First-principles data

MgLa₇ in Fm3̄m, No. 225, neutral lanthanum-site vacancy (V_La) (next to 10 La and 2 Mg), simulation box of 32 atoms by r2SCAN meta-GGA => DOS within ~0.4 eV of EF 1.332 states/eV per atom
FeCoB₂ in Pmc2₁, No. 26 by DFT-LDA => DOS within ~0.4 eV of EF 0.725 states/eV per atom, spin polarisation in the vicinity of the Fermi level -45.67 %, largest local spin magnetic moment μ_spin 0.981 Bohr magnetons
delta-chromium metal by optB86b-vdW => DOS within ~0.4 eV of EF 0.848 states/eV per atom
C38-type manganese aluminum germanide by vdW-DF-cx => DOS within ~0.4 eV of EF 0.574 states/eV per atom, spin polarisation in the vicinity of the Fermi level -41.39 %, largest local spin magnetic moment μ_spin 1.744 Bohr magnetons [experiment: ordered moment = 1.7 μB (Cu2Sb type, for Mn, M(I) site)]
LaCu₂Sb₂Se₂O₄ in I4/mmm, No. 139, gold dopant on a copper site (Au_Cu), 1 in every 8 substituted by r2SCAN+rVV10 => DOS within ~0.4 eV of EF 0.256 states/eV per atom
MgLaPt₄Al₂ in R3̄m, No. 166, neutral interstitial platinum (Ptᵢ), simulation box of 32 atoms by DFT-LDA => DOS within ~0.4 eV of EF 0.387 states/eV per atom
NiB4 in R-3m, N substituting for B (7-fold site), 1 in 52 by HISS => DOS within ~0.4 eV of EF 0.091 states/eV per atom
RhBiS₂ in R3̄m, No. 166 by PBEsol+SOC => DOS within ~0.4 eV of EF 0.299 states/eV per atom
Pt in P63/mmc by vdW-DF => DOS within ~0.4 eV of EF 1.554 states/eV per atom
La₅CoSn in P4/mmm, No. 123 by HSE06 hybrid DFT => DOS within ~0.4 eV of EF 0.899 states/eV per atom
Ti4WAl2C3 in R3m, neutral Ti vacancy (site 1 of 4), 40-atom cell by v2-sregTM => DOS within ~0.4 eV of EF 0.359 states/eV per atom
ordered W₀.₂Mo₀.₈Rh in P4/mmm, No. 123 by SCAN+rVV10 => DOS within ~0.4 eV of EF 0.550 states/eV per atom
Zr6CoSn2 in P-62m, neutral Co-on-Sn antisite, 27-atom cell by DFT (PBEsol) => DOS within ~0.4 eV of EF 1.090 states/eV per atom
Hf₃S₃Se₂Te in P3m1, No. 156, neutral hafnium-site vacancy (V_Hf) (next to 3 S), simulation box of 36 atoms by HSE06+D3(BJ) => DOS within ~0.4 eV of EF 0.062 states/eV per atom
Zr₁₀Mo₁₀BC₁₄ in P1, No. 1 by DFT (PBEsol) => DOS within ~0.4 eV of EF 0.445 states/eV per atom
ordered Mg₇In₀.₅Ga₀.₅ in P4/mmm, No. 123, lithium dopant on a gallium site (Li_Ga), 1 in every 4 substituted by r2SCAN+SOC (remark: doubtful) => DOS within ~0.4 eV of EF 0.357 states/eV per atom
RuCoAl2 in P4/mmm by HSE06 hybrid DFT => DOS within ~0.4 eV of EF 0.232 states/eV per atom
ZrNiIr in Imma by DFT-LDA => DOS within ~0.4 eV of EF 1.014 states/eV per atom
Ag₃CuCo₂Sn₂ in R3̄m, No. 166 by HSE06 hybrid DFT => DOS within ~0.4 eV of EF 0.228 states/eV per atom
Sc₃HfAl₈ in R3m, No. 160, yttrium dopant on a scandium site (Y_Sc) (next to 12 Al, 1 Hf and 3 Sc), 1 in every 12 substituted by r2SCAN+SOC => DOS within ~0.4 eV of EF 0.450 states/eV per atom
Mg₁₂PtIn₃ in P4/mmm, No. 123 by r2SCAN meta-GGA => DOS within ~0.4 eV of EF 0.390 states/eV per atom
TaNbWCo9 in Amm2, neutral W-on-Co antisite (next to 8 Co, 2 Nb, 1 Ta and 1 W), 24-atom cell by optB86b-vdW => DOS within ~0.4 eV of EF 0.922 states/eV per atom
SnW2MoS8 in Pmm2, Sb substituting for W (site 1 of 2), 1 in 4 by HSE06+D3(BJ) => DOS within ~0.4 eV of EF 0.199 states/eV per atom
Ba₄RhP in P1̄, No. 2 by optPBE-vdW => DOS within ~0.4 eV of EF 0.680 states/eV per atom